beta-dicopper selenide by SevenNet-l3i5 (machine-learned potential) → C11 60.56 GPa, C12 85.20 GPa, C44 -3.01 GPa